formula & symmetry & system & method & remark & heat of formation [eV atom⁻¹] \\
\hline
CdHg3Se4 & P-43m & - & PBEsol+D3(BJ) & doubtful: it includes the strain energy of another functional's geometry & -0.23 \\
AgBi3Te4 (silver bismuth telluride) & No. 139 & - & GGA-PBEsol & - & -0.08 \\
PtCuGa4 & P4/mmm & - & BEEF-vdW & doubtful: it includes the strain energy of another functional's geometry & -0.27 \\
intermetallic Co2PtNi2 & No. 166 & - & r²SCAN+rVV10 & doubtful: it includes the strain energy of another functional's geometry & 0.05 \\
Rb2BaSn2Se4 (rubidium barium tin selenide) & No. 12 & - & r²SCAN & - & -1.22 \\
intermetallic Zn8InGa3Mg4 & No. 2 & - & PET-OMAD-S (machine-learned potential) & - & -0.01 \\
lithium antimony hexafluoride (LiSbF6) & No. 148 & - & r²SCAN+D3(BJ)-ATM+SOC & - & -2.75 \\
MoNaKO2F4 & No. 129 & - & r²SCAN & - & -2.60 \\
intermetallic MgCu9Sn2 & No. 166 & - & GGA-PBEsol & - & -0.02 \\
Pd5Te & Cmmm & - & LDA & doubtful: it includes the strain energy of another functional's geometry & -0.12 \\
intermetallic MoRu & No. 5 & - & vdW-DF-cx & doubtful: it includes the strain energy of another functional's geometry & 0.07 \\
Ga4InAlSeS5 & No. 8 & - & rev-vdW-DF2 & - & -0.71 \\
La3In2Ge (lanthanum indium germanide) & No. 164 & - & r²SCAN & - & -0.69 \\
PbMnBr4 (lead manganese bromide) & No. 10 & isolated sheet, 1-layer-thick film & rVV10 & - & -0.99 \\
intermetallic Y3RhNi & No. 11 & - & LDA & doubtful: it includes the strain energy of another functional's geometry & -0.49 \\
NbMoS4 (niobium molybdenum sulfide) & No. 8 & isolated sheet, 1-layer-thick film & r²SCAN+rVV10 & doubtful: it includes the strain energy of another functional's geometry & -1.06 \\